With r2SCAN meta-GGA, we obtain for monoclinic B4P2AsSb (Cm) a volume per atom of 13.7 Å^3/atom. With SevenNet-l3i5 (machine-learned potential), we obtain for tetragonal RuCo2PtSi8 (P4/mmm) (remark: doubtful: it relaxed to a cell whose proportions differ from the given one's by over 8%) a K_0 of 165 GPa. Calculations on rhombohedral ordered MgGe0.5Si0.5O3 (R3) with MACE-MPA-0 (machine-learned potential) yield a single-crystal elastic constant C44 of 85.17 GPa, a Poisson's ratio ν_H in the Hill approximation of 0.250, a longitudinal wave velocity of the polycrystalline aggregate of 8.613 km s⁻¹, a shear sound speed (polycrystalline) of 4.975 km s⁻¹ and a Debye temperature from elastic constants of 775.0 K. Calculations on tetragonal MgGaAlSe4 (I-4) (at 1 GPa) with DFT-LDA yield an average electron effective mass of 0.19 m₀. With PET-OMAD-S (machine-learned potential), we obtain for rhombohedral ordered InP0.6As0.2Sb0.2 (R3m) a lowest zone-center optical phonon frequency (negative if imaginary) of 30.10 cm-1. With DFT (PBE), we obtain for orthorhombic ZrFePd (Imma) a volume per atom of 16.2 Å^3/atom. With r2SCAN meta-GGA, we obtain for monoclinic Ge2SiN4 (Cc) (+2.25% shear strain between [010] and [001]) (remark: doubtful) a hole effective mass (harmonic mean over directions) of 1.398 m₀. With DFT (PBEsol), we obtain for cubic Ba3PbO (Pm-3m) (on the lattice of Sr3PbO) a shear sound speed (polycrystalline) of 2.248 km s⁻¹ and a Debye temperature from elastic constants of 249.2 K. Calculations on orthorhombic LiCoPtO4 (Imma) with r2SCAN meta-GGA yield a largest local spin magnetic moment μ_spin of 0.000 Bohr magnetons. Calculations on ZrMoTi2O8 (C222) with DFT (PBE) yield a ΔE_f of -2.78 eV/atom. Calculations on SbGaN2 (P-4m2) with DFT-LDA yield a density of states within about 0.2 eV of the Fermi energy of 0.390 states/eV per atom and a mean carrier speed at the Fermi energy of 4.185 10⁵ m/s. With MACE-MPA-0 (machine-learned potential), we obtain for tetragonal Hf2Ta3Nb2C7 (I4mm) (-1% biaxial strain in the (001) plane) an elastic strain energy of 5.803 meV per atom and a half-trace of the in-plane stress tensor (compression negative) of -8.187 GPa. With MACE-MPA-0 (machine-learned potential), we obtain for trigonal MgCuZn4O6 (P3m1) a volume per atom of 12.3 Å^3/atom. With DFT (PBEsol), we obtain for Mn2FeCo (Immm) (+1.6% biaxial strain in the (001) plane) a volume per atom of 10.9 Å^3/atom. Calculations on a freestanding sheet of MnBi2Se4 with DFT (PBEsol) yield a theoretical band gap E_g of 0.51 eV. Calculations on BaCrSb2 (I4/mmm) (-0.75% uniaxial strain along [001]) with DFT (PBE) yield a mean lateral strain ε_lat of 0.295 %.